DFT results

- wurtzite ZnO, diffusion of Zn-site Ga via Zn vacancies, path: the lowest for long-range travel within one plane, charge -1: r2SCAN (remark: a rival form or path lies close; not checked against measurements) diffusion barrier at -1.5% volume change under isotropic (hydrostatic) strain 1.419 eV, diffusion barrier at +1.5% volume change under isotropic (hydrostatic) strain 1.584 eV, migration energy at -2% biaxial strain in the (001) plane 1.309 eV, migration energy at +2% biaxial strain in the (001) plane 1.708 eV, migration energy at -1% strain under uniaxial stress along [100], most favorable orientation 1.417 eV, migration energy at +1% strain under uniaxial stress along [100], most favorable orientation 1.484 eV
- hcp Ru (P6<sub>3</sub>/mmc), diffusion of Ru-site Pt via Ru vacancies, path: the lowest for long-range travel within one plane: PBEsol (remark: a rival form or path lies close; this method missed its lab check) diffusion barrier at -1.5% volume change under isotropic (hydrostatic) strain 2.639 eV, diffusion barrier at +1.5% volume change under isotropic (hydrostatic) strain 2.463 eV, migration energy at -2% biaxial strain in the (001) plane 2.672 eV, migration energy at +2% biaxial strain in the (001) plane 2.363 eV, migration energy at -1% strain under uniaxial stress along [100], most favorable orientation 2.517 eV, migration energy at +1% strain under uniaxial stress along [100], most favorable orientation 2.489 eV